Computed values

Crystal & Symmetry & System & Functional & Remark & Formation energy [eV] \\
\hline
C2 Ge3 Si4 Sn1 & Cm & neutral native Ge interstitial, 30-atom cell, μi = μi(pure element) & DFT-PBEsol & - & 1.9 \\
Cd2 Hg1 Te4 Zn1 & P3m1 & neutral Cd-on-Zn antisite defect, 32-atom cell, μi = μi(pure element) & DFT-r2SCAN & - & -0.1 \\
Hf2S & P63/mmc & neutral Hf vacancy, 24-atom cell, Hf-rich & PET-OMAD-S (machine-learned potential) & - & 2.7 \\
GeBi2Sb2Te7 & P-3m1 & neutral Te-on-Sb antisite, 36-atom cell, from the pure elements & DFT (LDA) & doubtful & 0.9 \\
Co1 Ni1 Si4 & P4/mmm & neutral native Si interstitial, biaxially strained by -1% in the (001) plane, supercell of 24 atoms, pure-element chemical potentials & SevenNet-0 (machine-learned potential) & - & 3.8 \\
Hf5 Si3 & P63/mcm & neutral H at an interstitial site, 32-atom supercell, Si-rich conditions & DFT-PBE & - & -0.2 \\
Mo1 Te2 & - & neutral Mo-site vacancy in a sheet, 36-atom supercell, Te-rich conditions & PET-OMat-S (machine-learned potential) & - & 2.2 \\
Cd1 Mg1 O3 Zn1 & P3m1 & neutral Zn-site vacancy, 24-atom cell, μi = μi(pure element) & DFT-PBE & - & 5.2 \\